First-principles data

According to derived from AMSET without the carriers' screening of phonons (r2SCAN's bands fitted to HSE06's, with spin-orbit coupling), and from the phonons' Boltzmann equation (r2SCAN+rVV10), Mg3ZnSe4 (space group Pmn21) (temperature: 300) has a dimensionless figure of merit at 900 K, optimized over hole concentration, with the phonon thermal conductivity scaled from 300 K of 0.13.

At the derived from AMSET without the carriers' screening of phonons (r2SCAN's bands fitted to HSE06's, with spin-orbit coupling), and from the phonons' Boltzmann equation (r2SCAN) level, Zn₃Al₂Se₆ (space group R3, no. 146) shows a dimensionless figure of merit at 900 K, optimized over hole concentration, with the phonon thermal conductivity scaled from 300 K of 0.238.